Computed values

With DFT (r2SCAN), we obtain for RuAl2 (Fddd) (+0.75% uniaxial strain along [010]) a lowest zone-centre optic mode frequency (negative when imaginary) of 133.1 cm^-1. With TPSSh, we obtain for H4NF (P63mc) (at 12 GPa) a calculated lowest direct band-gap energy E_dir of 7.888 eV.